DFT results

According to r2SCAN, Al4GeSnO10 (Amm2) has an energy of formation of -2.7 eV per atom.